Calculations on CuGa2SbTe2 [I-4m2] with r2SCAN meta-GGA yield a magnetic moment of 0.0 μB per atom. With r2SCAN meta-GGA, we obtain for BaSmCu2O5 [P4/mmm] (remark: 4f moments left out) a magnetic moment of 0.0 μB per atom. Calculations on Sr3PbO4 [R3m] with r2SCAN meta-GGA yield a magnetic moment of 0.0 μB per atom. Calculations on LiMg2Ta3O10 [Amm2] with HSE06 hybrid DFT yield a magnetic moment of 0.0 μB per atom. With r2SCAN+rVV10, we obtain for Rb2Ge2O5 [Cc] a magnetic moment of 0.0 μB per atom. Calculations on La4Pt2Au [Fdd2] with r2SCAN meta-GGA yield a magnetic moment of 0.0 μB per atom. With r2SCAN meta-GGA, we obtain for BaPd2Tl2 [I4/mmm] a magnetic moment of 0.0 μB per atom. Calculations on Hg3GeF6 [Cmmm] with rev-vdW-DF2 yield a magnetic moment of 0.0 μB per atom.